First-principles data

[B3LYP-D4/C-PCM with 12 explicit outer waters] [WO2F3(OH)]²⁻ in aqueous solution, singlet state, octahedral geometry: mean bond length from W to F = 2.025 Å, mean bond length from W to oxo = 1.768 Å, mean bond length from W to hydroxide = 1.916 Å, number of hydrogen bonds donated to the outer waters = 1, number of hydrogen bonds accepted from the outer waters = 7
[B3LYP-D4/C-PCM with 12 explicit outer waters] [WOF4(H2O)](aq), singlet state, octahedral geometry: mean bond length from W to F = 1.887 Å, mean bond length from W to oxo = 1.702 Å, mean bond length from W to water = 2.200 Å, number of hydrogen bonds donated to the outer waters = 2, number of hydrogen bonds accepted from the outer waters = 2